DFT results

Formula  Space group  System  Functional  Remark  Result
orthorhombic Ru2RhAl3  Cmmm, orthorhombic  -  r2SCAN+rVV10  -  formation energy from the elements -0.88 eV atom⁻¹
rhombohedral Ba3PtAu2P3  R32, rhombohedral  -  PBEsol  -  minimum optical phonon frequency ω_min at the Γ point (imaginary modes negative) 67.33 cm-1
cubic AgCuAl6  Fm-3m, cubic  -  EAM (force field)  -  isotropic shear modulus μ (Hill approximation) 35.90 GPa; Hill-averaged Young's modulus 96.74 GPa; single-crystal elastic constant C11 140.9 GPa; single-crystal elastic constant C12 87.84 GPa; single-crystal elastic constant C44 43.94 GPa; polycrystalline Poisson's ratio ν (Hill average) 0.347
MgPb3SnSe5  R3m  -  PET-OMAD-S (machine-learned potential)  -  formation energy from the elements -0.64 eV atom⁻¹
rhombohedral Al2ZrN2  R-3m, rhombohedral  using the Sc2ZrN2 cell parameters  HSE06+D3(BJ)  -  DOS near EF (about ±0.2 eV) 0.154 states/eV per atom
tetragonal LaNi2Si2  I4/mmm, tetragonal  -  HSE12s  -  calculated energy gap 0.00 eV
stannite Cu2ZnSiTe4  I-42m, tetragonal  +1.5% uniaxial deformation along [110], cell otherwise fixed  PBEsol  without LO-TO splitting  highest-frequency Γ mode without LO–TO splitting 338 cm-1
TaTiN2  Pmn21  -  rMS-RPBEl  -  DOS near EF (about ±0.2 eV) 0.503 states/eV per atom